DFT results

compound & system & theory & Wiberg bond index of the Si–O bond to the leaving group & IAO net charge q(Si) of the central atom [e] & net atomic charge of the leaving O from IAO population analysis [e] & forming-bond Si–F Wiberg index \\
\hline
transition state in the aqueous cleavage of the Si-O bond of Si(CH3)2(OH)-OSi(OH)3 (a cluster model of a low-k organosilicate) by HF2⁻ & 3 further explicit waters, etchant at 1 mol/L, direct path with no adduct; at this point: Si-F forms, Si-O breaks and H transfer & ωB97M-V/SMD//B3LYP-D4 & 0.56 & 1.71 & -0.97 & 0.16 \\